Calculations on cubic NbMn₄Mg (F4̄3m) with MACE-MPA-0 (machine-learned potential) yield a wavenumber of the lowest-lying optical phonon at the Brillouin zone centre (negative if imaginary) of 80.09 cm-1.
Calculations on tetragonal BaPtSn₃ (I4mm) (lattice fixed to that of BaPtGe₃) with PBEsol+SOC yield a N(E) within ~0.2 eV of EF of 0.277 states/eV per atom.
With HSE06, we obtain for tetragonal Rb₂GeF₄Br₂ (I4/mmm) ((100) biaxial strain, ε = +0.75%) a computed band gap Eg of 5.3 eV.
Calculations on rhombohedral PtRh (R3̄m) with MACE-MPA-0 (machine-learned potential) yield a volume of 15 Å³ per atom.
With r2SCAN, we obtain for monoclinic NaGaAs (C2/m) a wavenumber of the lowest-lying optical phonon at the Brillouin zone centre (negative if imaginary) of 84.69 cm-1.
Calculations on cubic MnIrCoGe (F4̄3m) (external pressure of 12 GPa) with PBEsol (remark: without LO-TO splitting) yield a highest phonon wavenumber at q = 0 (without LO–TO splitting) of 274 cm-1.
Calculations on CdZn2Te3 (Cc) (+1.5% biaxial strain in the (001) plane, other dimensions held) with r2SCAN (remark: without LO-TO splitting) yield a highest phonon wavenumber at q = 0 (without LO–TO splitting) of 168 cm-1.
Calculations on tetragonal Ni₅SiAs (P4/mmm) (-1% [001] uniaxial strain) with PBEsol yield a volume of 11 Å³ per atom.